compound & system & functional & remark & Fermi-referenced Mo 3d5/2 XPS binding energy calibrated to a single measured peak [eV] & Mo 3d5/2 relative binding energy (substrate line set to zero) [eV] \\
\hline
clean (110) surface of molybdenum & surface Mo atom (bonded to 10 Mo, and to Cl of the adsorbate; level with the adsorbate-free surface's top heavy atom; one of 2 alike) beside reacted AlMe2Cl (split into C2H6Al (on Mo) and Cl (on Mo)), coverage 0.89 per nm² & PBEsol ΔSCF on r2SCAN+rVV10 geometries & its lab check passed, but had no case like this; other products may be lower & 227.73 & -0.17 \\